Computed values

## ordered K2S0.5Se0.5 (space group R-3m)
GGA-PBEsol results
elastic constant C33: 30.85 GPa
elastic constant C44: 10.17 GPa
Poisson's ratio (Hill average): 0.292
longitudinal speed of sound in a polycrystal: 3.847 km/s
transverse speed of sound in a polycrystal: 2.086 km/s
elastic Debye temperature: 213.0 K

## PTaO4 (space group Cm)
r²SCAN results
remark: doubtful
mean electron mass: 0.70 electron masses

## Al3As2Sb (space group I-4m2)
LDA results
remark: doubtful: it includes the strain energy of another functional's geometry
energy of formation: -0.36 eV per atom

## Pb2CdSe2Te (space group P3m1)
GGA-PBEsol results
elastic constant C33: 74.64 GPa
elastic constant C44: 26.59 GPa
Poisson's ratio (Hill average): 0.328
longitudinal speed of sound in a polycrystal: 3.220 km/s
transverse speed of sound in a polycrystal: 1.631 km/s
elastic Debye temperature: 179.6 K